Task: estimate the DFT (r2SCAN) result for tolovkite (IrSbS) (P213).
Answer: shear modulus 97 GPa and E 240 GPa

Task: estimate the r2SCAN+rVV10 result for Cs6GaBi3 (P21/m).
Answer: shear modulus 8 GPa and E 20 GPa

Task: estimate the DFT (r2SCAN) result for K2ZnGe3 (P6/mmm, No. 191) (non-spin-polarized).
Answer: shear modulus 25 GPa

Task: estimate the r2SCAN+rVV10 result for KVO3 (Pbcm).
Answer: shear modulus 15 GPa and E 39 GPa

Task: estimate the DFT-PBE result for CaV2B6 (P6/mmm).
Answer: shear modulus 196.8 GPa and E 449 GPa

Task: estimate the DFT (r2SCAN) result for CaAu2Ga2 (I4/mmm, No. 139).
Answer: shear modulus 16 GPa and E 46 GPa

Q: What does DFT (r2SCAN) give for RbNbO3 (P4mm, No. 99)?
A: The shear modulus is 32 GPa and the E is 83 GPa.

Q: What does r2SCAN+U give for Mn3(BO3)2 (Pnnm, No. 58)?
A: The shear modulus is 53 GPa and the E is 140 GPa.

Task: estimate the DFT (r2SCAN) result for LiBeF3 (R-3c, No. 167).
Answer: shear modulus 30.8 GPa and E 77 GPa

Q: What does DFT (r2SCAN) give for LuNi3Zn2 (P6/mmm, No. 191)?
A: The shear modulus is 62 GPa and the E is 161 GPa.

Task: estimate the DFT (r2SCAN) result for GdMgAg2 (Fm-3m, No. 225).
Answer: shear modulus 17 GPa and E 46 GPa

Q: What does r2SCAN+rVV10 give for KNaIn2Po4 (P4/mcc, No. 124)?
A: The shear modulus is 11 GPa and the E is 29 GPa.

Task: estimate the DFT (r2SCAN) result for HfCoC2 (P4/nmm, No. 129).
Answer: shear modulus 144 GPa and E 368 GPa

Task: estimate the DFT (r2SCAN) result for Gd3AgGa5 (P-62m).
Answer: shear modulus 48 GPa and E 120 GPa

Task: estimate the r2SCAN+rVV10 result for CsAlGe3O8 (P-3m1).
Answer: shear modulus 32 GPa and E 84 GPa

Task: estimate the r2SCAN+rVV10 result for Na8Li25F33 (P-1, No. 2).
Answer: shear modulus 23 GPa and E 58 GPa

Q: What does DFT (r2SCAN) give for Nb2W7In (P4/mmm, No. 123) (non-spin-polarized)?
A: The shear modulus is 95 GPa and the E is 249 GPa.

Q: What does r2SCAN+rVV10 give for Rb2V2O5 (C2/m, No. 12)?
A: The shear modulus is 37 GPa and the E is 93 GPa.

Q: What does DFT (r2SCAN) give for C14 ZrMn2 (P63/mmc) (no spin)?
A: The shear modulus is 24 GPa and the E is 68 GPa.

Task: estimate the DFT (r2SCAN) result for Tb2NiN2 (I4/mmm).
Answer: shear modulus 90 GPa and E 226 GPa

Task: estimate the DFT-PBE result for TbNiIn (P-62m, No. 189).
Answer: shear modulus 31.5 GPa and E 84 GPa

Task: estimate the DFT (r2SCAN) result for ScRuPdAl (F-43m).
Answer: shear modulus 84 GPa and E 216 GPa

Task: estimate the DFT-PBE result for LiBr (R-3).
Answer: shear modulus 3 GPa and E 8 GPa
When LiBr (NaCl structure, Fm-3m) is measured, the Young's modulus is 37.67 GPa (polycrystal, 298 K, Voigt-Reuss-Hill average of single-crystal constants, from single-crystal elastic constants). When LiBr (rock salt, Fm-3m) is measured, the shear modulus is 15.06 GPa (295 K, Hill average of single-crystal elastic constants, ultrasonic pulse).

Q: What does DFT-PBE give for Sc2CoCuGa2 (P2_1/m, No. 11)?
A: The shear modulus is 34.4 GPa and the E is 93 GPa.